RbLaSn2O6 [P4/mmm] by DFT-PBE -> mean atomic volume 14.1 Å³ per atom
h-BN [P63/mmc], +2% biaxial strain in the (0001) plane, other dimensions held by BLYP (remark: doubtful) -> direction-averaged hole mass mh (harmonic mean) 0.994 m0
TiHf₂O₆ [P3̄m1] by DFT-PBE -> D_calc 8.876 g/cc, average nearest-neighbour interatomic distance 2.126 Å, unit-cell parameter a 3.552 Å, c-axis length 8.573 Å, average of the 8 shortest interatomic distances from the Ti site 2.122 Å
H₁₂CuSnN₂O₆ [P1̄] by DFT-HSE06 -> net magnetization 0.05 μB per atom